Computed values

Within PBE, ScAuSi in P-6m2 is found to have a density of 8.34 g/cm3, an energy above the convex hull of competing phases of -65 meV/atom, a crystal binding energy relative to isolated atoms of 4.67 eV/atom and a density of states at the Fermi level of 0.21 per eV per atom. Within r2SCAN+rVV10, NaGd3As2S2 in R-3m is found to have a density of 6.07 g/cm3, an energy above the convex hull of competing phases of 50 meV/atom and a crystal binding energy relative to isolated atoms of 5.17 eV/atom. LiLu<sub>2</sub>CuSe<sub>4</sub> in R-3m was studied in r2SCAN, where its density equals 6.86 g/cm3, its energy above the convex hull of competing phases equals 24 meV/atom and its crystal binding energy relative to isolated atoms equals 4.64 eV/atom. Ba2IrC2 in Pnma was studied in PBE, where its density equals 7.03 g/cm3, its energy above the convex hull of competing phases equals 159 meV/atom, its crystal binding energy relative to isolated atoms equals 5.29 eV/atom and its density of states at the Fermi level equals 0.43 per eV per atom. KGdTe<sub>2</sub> in R-3m was studied in r2SCAN, where its density equals 5.16 g/cm3, its energy above the convex hull of competing phases equals -153 meV/atom and its crystal binding energy relative to isolated atoms equals 4.00 eV/atom. BaSrTe4 in I422 was studied in r2SCAN+rVV10, where its density equals 5.55 g/cm3, its energy above the convex hull of competing phases equals 19 meV/atom and its crystal binding energy relative to isolated atoms equals 3.74 eV/atom. Within r2SCAN, TaVW2B6 in Amm2 is found to have a density of 11.94 g/cm3, a crystal binding energy relative to isolated atoms of 7.15 eV/atom and a density of states at the Fermi level of 0.36 per eV per atom. Eu2HF3 in P4/nmm was studied in r2SCAN, where its density equals 6.27 g/cm3, its energy above the convex hull of competing phases equals 9 meV/atom, its crystal binding energy relative to isolated atoms equals 4.78 eV/atom and its density of states at the Fermi level equals 0.31 per eV per atom.